First-principles data

compound  symmetry  system  theory  remark  result
tetragonal perovskite lead titanate  -  Ag-on-Ti substitution (Ag_{Ti})  DD-RSH-CAM  this charge state isn't settled  shortest Ag–O bond length, q = +3 1.94 Å; off-center distance of the Ag dopant, charge state +3 0.27 Å; shortest Ag–O bond length, q = -1 2.12 Å; off-center distance of the Ag dopant, charge state -1 0.09 Å; shortest Ag–O bond length, q = -2 2.13 Å; off-center distance of the Ag dopant, charge state -2 0.04 Å
HfZrO4  P21  Ag on Zr's site, an ordered alloy  r2SCAN  -  shortest Ag–O bond length, q = 0 2.03 Å; off-center distance of the Ag dopant, charge state 0 0.26 Å